Simulation summary

compound  space group  case  theory  remark  result  experimental value
Ga4PSb3  P-4m2  on the lattice of In4PSb3  DFT (PBEsol)  -  mean distance to the nearest neighbour 2.734 Å; mean distance from the Ga site to its 4 nearest neighbours 2.757 Å  -
TaGeSi  Pmc2_1, No. 26  in the unit cell of MoGeSi  DFT (PBEsol)  -  mean distance to the nearest neighbour 2.502 Å; mean distance from the Ta site to its 9 nearest neighbours 2.631 Å  -
WNb  Cmmm, No. 65  in the unit cell of TaNb  DFT (PBEsol)  -  mean distance to the nearest neighbour 2.836 Å; mean distance from the W site to its 8 nearest neighbours 2.839 Å  -
ScIn3Al2N6  Cm  +1.2% shear strain between [100] and [010]  DFT (PBEsol)  -  mean distance to the nearest neighbour 1.983 Å; shortest distance from In to its first shell of neighbours 2.100 Å; longest distance from In to its first shell of neighbours 2.190 Å  -
Al4P3As  R3m, No. 160  sheared by +1.5% between the [0001] and [11-20] axes  DFT (PBE)  -  mean distance to the nearest neighbour 2.392 Å; shortest distance from Al to its first shell of neighbours 2.384 Å; longest distance from Al to its first shell of neighbours 2.475 Å  -
bcc K  -  -  DFT (PBEsol)  doubtful  mean distance to the nearest neighbour 4.474 Å; lattice constant a 5.166 Å; mean distance from the K site to its 8 nearest neighbours 4.474 Å  a = 5.344 Å (bcc, 298 K)
Ca3CTe  Pm-3m, No. 221  uniaxial strain ∥ [001]: -2.25%, transverse dimensions constant  DFT (PBEsol)  -  mean distance to the nearest neighbour 2.655 Å; shortest distance from Te to its first shell of neighbours 3.467 Å; longest distance from Te to its first shell of neighbours 3.507 Å  -
InSbTe3  -  two-dimensional (2D) nanosheet  DFT (PBE)  -  mean distance to the nearest neighbour 2.978 Å; height between the outermost atoms 7.250 Å; lattice constant a 4.318 Å; lattice constant b 7.339 Å; mean distance from the In site to its 6 nearest neighbours 3.035 Å  -
K2NiAs2  Cmcm  +2.4% biaxial strain in the (100) plane, other dimensions held  DFT-LDA  -  mean distance to the nearest neighbour 2.689 Å; shortest distance from K to its first shell of neighbours 3.190 Å; longest distance from K to its first shell of neighbours 4.051 Å  -
MgZnO2  R-3m, No. 166  uniaxial strain ∥ [0001]: -2.25%, transverse dimensions constant  DFT (PBEsol)  -  mean distance to the nearest neighbour 2.096 Å; shortest distance from O to its first shell of neighbours 2.086 Å; longest distance from O to its first shell of neighbours 2.125 Å  -
zinc-blende ZnS  F-43m  +3% biaxial strain in the (001) plane, other dimensions held  DFT (PBEsol)  -  mean distance to the nearest neighbour 2.366 Å; shortest distance from S to its first shell of neighbours 2.366 Å; longest distance from S to its first shell of neighbours 2.366 Å  -
Zn6SeS2Te3  P31m  +1.6% biaxial strain in the (0001) plane, other dimensions held  DFT (PBEsol)  -  mean distance to the nearest neighbour 2.441 Å; shortest distance from Zn to its first shell of neighbours 2.332 Å; longest distance from Zn to its first shell of neighbours 2.645 Å  -
W4S7Se  P3m1, No. 156  sheared by +1.8% between the [1-100] and [0001] axes  PBE+D3(BJ)  -  mean distance to the nearest neighbour 2.418 Å; shortest distance from S to its first shell of neighbours 2.402 Å; longest distance from S to its first shell of neighbours 2.412 Å  -
polar orthorhombic ZrO2  -  +1% biaxial strain parallel to (001), zero out-of-plane strain  DFT (PBEsol)  -  mean distance to the nearest neighbour 2.073 Å; shortest distance from O to its first shell of neighbours 2.045 Å; longest distance from O to its first shell of neighbours 2.283 Å  -
Nb2CrSe4  C2/m, No. 12  uniaxial strain ∥ [100]: +2%, transverse dimensions constant  DFT (PBEsol)  doubtful  mean distance to the nearest neighbour 2.488 Å; shortest distance from Nb to its first shell of neighbours 2.563 Å; longest distance from Nb to its first shell of neighbours 2.898 Å  -
Al3Sn  P63/mmc  on the lattice of Ti3Sn  DFT (PBEsol)  -  mean distance to the nearest neighbour 2.835 Å; mean distance from the Al site to its 12 nearest neighbours 2.899 Å  -
MoW2N3  P-62c, No. 190  (11-20)-plane biaxial strain: +1%  DFT (PBEsol)  doubtful: the cell's symmetry or starting geometry may have kept it from a lower structure  mean distance to the nearest neighbour 2.180 Å; shortest distance from N to its first shell of neighbours 2.172 Å; longest distance from N to its first shell of neighbours 2.202 Å  -
Ni4ZnO5  Immm, No. 71  -2.25% biaxial strain parallel to (001), zero out-of-plane strain  DFT (PBEsol)  doubtful  mean distance to the nearest neighbour 2.030 Å; shortest distance from Ni to its first shell of neighbours 2.025 Å; longest distance from Ni to its first shell of neighbours 2.067 Å  -
PbSrTi2O6  Amm2, No. 38  in the unit cell of BaSrTi2O6  DFT (PBEsol)  -  mean distance to the nearest neighbour 2.014 Å; mean distance from the Pb site to its 12 nearest neighbours 2.822 Å  -
La4HfZr2O12  R-3, No. 148  uniaxial strain ∥ [11-20]: +2%, transverse dimensions constant  DFT (PBEsol)  -  mean distance to the nearest neighbour 2.142 Å; shortest distance from O to its first shell of neighbours 2.052 Å; longest distance from O to its first shell of neighbours 2.457 Å  -
LiNbO3-type ZnSnO3  -  uniaxial strain ∥ [11-20]: +2%, transverse dimensions constant  DFT (PBEsol)  -  mean distance to the nearest neighbour 2.021 Å; shortest distance from Sn to its first shell of neighbours 2.060 Å; longest distance from Sn to its first shell of neighbours 2.133 Å  -
WC  P63mc  +3.6% biaxial strain in the (0001) plane, other dimensions held  DFT-LDA  -  mean distance to the nearest neighbour 2.074 Å; shortest distance from C to its first shell of neighbours 2.037 Å; longest distance from C to its first shell of neighbours 2.161 Å  -
MgGeN2  R-3m, No. 166  in the unit cell of MgSnN2  DFT (PBEsol)  -  mean distance to the nearest neighbour 2.194 Å; mean distance from the Ge site to its 6 nearest neighbours 2.146 Å  -
TaMoCSi  R3m, No. 160  +1.6% biaxial strain parallel to (0001), zero out-of-plane strain  r2SCAN meta-GGA  -  mean distance to the nearest neighbour 2.295 Å; shortest distance from Mo to its first shell of neighbours 2.127 Å; longest distance from Mo to its first shell of neighbours 2.127 Å  -